{"formula": "C24H26N4S2", "sg": "P-1", "xc": "r²SCAN+rVV10", "splitting of the top two valence bands [eV]": 0.72}
{"formula": "tetragonal Ca3Mn2Ge3O12 garnet", "xc": "r²SCAN+U", "average QTAIM atomic volume of Ca [Å3]": 11.2, "average QTAIM atomic volume of Mn [Å3]": 7.8, "average QTAIM atomic volume of Ge [Å3]": 7.9, "average QTAIM atomic volume of O [Å3]": 13.5}
{"formula": "Rb4CaPu3O12", "sg": "Im-3m", "xc": "r²SCAN+U", "electric field gradient Vzz at Rb [×10²¹ V/m²]": 2.98, "asymmetry parameter η of the Rb EFG tensor": 0.03, "magnitude of the Rb quadrupole coupling constant [MHz]": 9.62, "position of the highest-frequency peak in the rubidium NQR spectrum [MHz]": 4.81, "electric field gradient Vzz at Ca [×10²¹ V/m²]": -0.091, "asymmetry parameter η of the Ca EFG tensor": 0.00}
{"formula": "Ag3OsBr6Cl2", "sg": "C2/m", "xc": "r²SCAN+rVV10", "closest Os–Br contact distance [angstrom]": 2.47, "closest Ag–Cl contact distance [angstrom]": 2.49}